DFT results

[r2SCAN+rVV10] CsAgHg₂Si₂Te₆ [P2/c]: density = 5.57 g/cm3, ΔE vs. competing phases = 23 meV/atom, E_coh per atom = 2.81 eV/atom